Simulation summary

BaGeSe3 (space group C2/m) | r²SCAN + spin-orbit coupling | energy separation of the spin-split valence bands: 0.00 meV | coefficient α of the SOC-induced valence-band spin splitting: 0.00 eV Å | spin splitting ΔCB: 0.00 meV | k-linear conduction-band spin-splitting coefficient: 0.00 eV Å
C10H8Cl2O4 (space group P-1) | r²SCAN + spin-orbit coupling | energy separation of the spin-split valence bands: 0.00 meV | coefficient α of the SOC-induced valence-band spin splitting: 0.00 eV Å | spin splitting ΔCB: 0.00 meV | k-linear conduction-band spin-splitting coefficient: 0.00 eV Å